First-principles data

CdHg2SeTe2 [#119], Bi atom occupying a Te lattice site (Bi(Te)), 1 in every 10 substituted; DFT (r2SCAN) (remark: doubtful); total spin magnetic moment of the cell 0.500 μB; largest on-site spin moment 0.104 μB